1. a-HfO2 (6.7 OH/nm²), reaction Hf(NEtMe)4 → HfC12H32N4(H)* (in which the surface's O-H bond parts, with what it took from the surface in brackets; Hf(NEtMe)4 = tetrakis(ethylmethylamido)hafnium) at a full inhibitor layer of acetylacetone (enol) (bound by Hacac + OH* → C5H7O2* + H2O; 3.3 per nm²), less one molecule per cell,, cell footprint 1.19 nm², gas pressure set to 10 Pa: transition-state theory on optB88-vdW//r²SCAN+rVV10 (remark: not checked against measurements; a product has no bond to the surface, and might desorb; crowded by its periodic images; one patch of a glass that a learned potential made; the product can fall back, so it assumes a further step that takes 1 s; with estimated vibrations) log10 of the net rate per site in s⁻¹ at 150 °C, ignoring competing reactions -17.5, log10 of the net rate per site in s⁻¹ at 250 °C, ignoring competing reactions -17.6, log10 of the net rate per site in s⁻¹ at 350 °C, ignoring competing reactions -17.8
2. TiN (100), bare, reaction Ru(tmm)(CO)3 → Ru(tmm)(CO)2* + CO* (Ru(tmm)(CO)3 = tricarbonyl(trimethylenemethane)ruthenium) at a full inhibitor layer of iodoethane (bound by EtI → C2H5* + I*; 1.7 per nm²), cell footprint 1.78 nm², gas pressure set to 10 Pa: transition-state theory on r²SCAN+rVV10 (remark: not checked against measurements; an unconfirmed saddle; its electronic state is in doubt; the product can fall back, so it assumes a further step that takes 1 s; with estimated vibrations) log10 of the net rate per site in s⁻¹ at 150 °C, ignoring competing reactions -1.7, log10 of the net rate per site in s⁻¹ at 250 °C, ignoring competing reactions -0.5, log10 of the net rate per site in s⁻¹ at 350 °C, ignoring competing reactions -2.1